Q: What does HISS give for In on Hf's site near the interface of amorphous HfO2 on amorphous InGaZnO4 (5.7 Å into the amorphous HfO2 from interface 1, at a site bonded to 7 O) (remark: one site in one model; shallow levels aren't counted)?
A: The stable charge with the Fermi level at the VBM of amorphous InGaZnO4 is 1 e and the stable charge with the Fermi level at the CBM of amorphous InGaZnO4 is -1 e.

Q: What does r2SCAN+rVV10 give for single-layer SnS-type Si2SSe with upper Si/S and lower Si/Se atoms (relaxed from a polar start) (remark: not checked against measurements; another form is lower than the polar one)?
A: The lattice constant along the armchair axis is 4.786 Å, the lattice constant along the zigzag axis is 3.438 Å, the thickness between its outer atomic planes is 2.52 Å, the polar displacement of the metals along the armchair axis is 0.799 Å and the electrostatic potential step (vacuum above minus below) is -0.038 V.

Task: estimate the HSE06 on r2SCAN geometries result for ordered Si-for-P substitution (1 per 8 P sites) in InP (F-43m, No. 216) (neutral In8P7Si cell of symmetry F-43m, in shear on (111) along [11-2], other stresses relaxed) (remark: on a coarse k-mesh that may miss the band edges).
Answer: band gap (from the highest filled to the lowest empty level, so zero if the guest adds carriers, at r2SCAN's highest stress) 0.00 eV

Task: estimate the transition-state theory on RPBE with PBEsol's prefactor result for a single Zr adatom at a B step (with a triangular microfacet) of Pt(111) (remark: the same calculation in r2SCAN+rVV10 missed its lab check on barriers; the adatom is metastable, as it's lower once it enters or rearranges the surface).
Answer: rate per path of hopping on the terrace (25 °C) 4.7e+09 s⁻¹, rate per path of hopping on the terrace (100 °C) 1.7e+10 s⁻¹ and rate per path of hopping on the terrace (250 °C) 7.2e+10 s⁻¹

Task: estimate the DFT-r2SCAN result for an added nitrogen atom in amorphous Ta50Si20N30 (in one cell, at the highest saddle of the easiest endless path, with nearby atoms Si 1.70, Si 1.78, Ta 2.11, Ta 2.19 Å away) (remark: a learned potential made the glass; no mode is imaginary here, as the unstable one also moves the host).
Answer: vibrational frequency of N in the fixed host (lowest of three modes) 190 cm⁻¹, vibrational frequency of N in the fixed host (middle of three modes) 549 cm⁻¹ and vibrational frequency of N in the fixed host (highest of three modes) 873 cm⁻¹

Task: estimate the DFT-PBEsol result for layered hexagonal (held flat) ZnO with Na on 8.33% of the cation sites and Y on 8.33% of the cation sites (stress-free, one quasi-random Zn40Na4Y4O48 cell) (remark: not checked against measurements).
Answer: energy relative to the wurtzite phase 73.5 meV per formula unit

Q: What does HISS give for Cu on B's site in BN (F-43m) (net spin 1 μB at charge -1 and 0 μB at charge -2) (remark: such values missed their lab check)?
A: The emission width at 0 K (electron capture at charge -1) is 0.58 eV and the emission width at 0 K (hole capture at charge -2) is 0.58 eV.

Task: estimate the DFT-r2SCAN result for interfacial Ru replacing Al in the CSL-matched interface of bcc Ta(110) with NiAl(110) (one solute atom per 0.70 nm², matched at 2:3 surface cells, rotated by 0°, Ta strained by 0.1% and 0.1%) (remark: not checked against measurements; an idealized interface, with no sites tried inside the Ta).
Answer: segregation energy from a substitutional site in bulk NiAl (negative if bound) (most stable site) -1.13 eV

Q: What does DFT (LDA) give for vacancy-compensated Ga-doped Pca2₁ Hf0.5Zr0.5O2, Ga on 12.5% of cation sites and vacancies on 3.12% of O sites ((001) film at 0% biaxial strain, one quasi-random Hf14Zr14Ga4O62 cell, lowest unconstrained path found for polarization reversal in 32 formula units) (remark: not checked against measurements)?
A: The switching barrier is 58.7 meV per formula unit.

Q: What does DD-RSH-CAM give for Bi on B's site in zinc-blende BP (F-43m) (remark: a further charge may be stable)?
A: The highest stable charge is 2 e and the lowest stable charge is 0.00 e.

Q: What does r2SCAN+rVV10 give for the etch step (*O)3SiF + PF5(g) → (*O)2SiF2 + *OPF4 (PF5 breaking the Si-O back bond) on amorphous SiO2 with 4.1 OH per nm² (at the Si that starts bonded to F at 1.58, O at 1.60, O at 1.61 and O at 1.63 Å, whose 1.60 Å bond breaks, 1.45 nm² cell) (remark: this method missed its lab check on barriers; one patch of a glass that a learned potential made; one site of one small amorphous model; the reference surface relaxed to a lower form; the surface is metastable, as it has a lower form)?
A: The activation barrier (from the adsorbed state) is 1.21 eV, the transition-state energy (relative to the separated reactants) is 0.75 eV, the reverse barrier is 0.74 eV and the overall barrier (largest rise from any state to a later one) is 1.21 eV.

Q: What does DFT-HSE06 give for free-standing 2H-WSe2 monolayer with an adsorbed Nb atom (remark: the same atoms are lower as another defect; such sites, shapes and spins missed their lab check)?
A: The height of the Nb atom above the sheet's outer atomic plane (charge +1) is 1.69 Å, the Bader charge of the Nb atom (charge +1) is 0.91 e, the net spin moment (charge 0) is 5 μB, the distance from the Nb atom to its nearest neighbour, Se (charge 0) is 2.53 Å, the height of the Nb atom above the sheet's outer atomic plane (charge 0) is 1.55 Å and the Bader charge of the Nb atom (charge 0) is 0.76 e.